In5N4P (R3m, No. 160) by PET-OMat-S (machine-learned potential) → V/N 17.9 Å^3/atom